Q: What does r2SCAN meta-GGA give for ordered Mg0.25Cd0.5Hg0.25S (P3m1, No. 156) (on the lattice of MgCd2HgSe4)?
A: The C33 is 64.40 GPa, the C44 is 17.17 GPa, the Voigt-Reuss-Hill Poisson ratio ν_VRH is 0.245, the polycrystalline longitudinal sound velocity is 3.687 km/s, the speed of sound (shear waves, polycrystal) is 2.141 km/s and the θD from the mean sound velocity is 231.8 K.

Task: estimate the r2SCAN meta-GGA result for Sc2OsPd (P4/mmm).
Answer: C33 213.9 GPa, C44 59.42 GPa, Voigt-Reuss-Hill Poisson ratio ν_VRH 0.302, polycrystalline longitudinal sound velocity 4.960 km/s, speed of sound (shear waves, polycrystal) 2.641 km/s and θD from the mean sound velocity 341.2 K